First-principles data

hexagonal Sc-Tl compound Sc2Tl (P6_3/mmc) | r2SCAN meta-GGA | Sc–Tl nearest-neighbor distance 2.91 angstrom | distance between nearest scandium atoms 3.14 angstrom